* tetragonal VCo2Rh [#123]: r2SCAN meta-GGA optical absorption per unit volume of a small spherical particle in water between 400 and 700 nm 7.5 μm²/μm³, optical absorption per unit volume of a small spherical particle in water between 700 and 1350 nm 2.7 μm²/μm³
* Pr2Zr2O7 [Fd-3m]: r2SCAN meta-GGA electron density-of-states effective mass 0.83 m0, effective density of states for electrons at T = 300 K 1.9e+19 per cm³, energy separation between the two lowest conduction bands 0.77 eV, effective mass of holes 1.7 m0, valence-band density-of-states effective mass 6.5 m0, N_v at 300 K 4.1e+20 per cm³
* monoclinic BaAg2SnSe2S2 [#5]: r2SCAN+rVV10 EFG V_zz (Ag) -14.0 ×10²¹ V/m², (V_xx − V_yy)/V_zz at the Ag site 0.54, EFG V_zz (Ba) -2.81 ×10²¹ V/m², (V_xx − V_yy)/V_zz at the Ba site 0.33, magnitude of the Ba quadrupole coupling constant 16.0 MHz, highest zero-field quadrupole resonance frequency of the Ba nuclei 8.17 MHz
* monoclinic RbAlThTe4 [#11]: r2SCAN+rVV10 Rb 4p PDOS per atom integrated over occupied states 6.0, occupied Rb 4p band center relative to the valence band maximum -11.45 eV, Al 3p PDOS per atom integrated over occupied states 1.9, Th 6d PDOS per atom integrated over occupied states 2.3, Th 5f PDOS per atom integrated over occupied states 0.6, occupied Th 5f band center relative to the valence band maximum -1.50 eV